First-principles data

## Cs interstitial in carbon-doped oxide (SiCOH) with CH3:Si = 2:3, q = +1, average of the lowest-energy sites of the cells
DFT-r2SCAN results
remark: the glass is a bond-switching model
Q$_B$(Cs): 0.92 e
total magnetic moment: 0 μB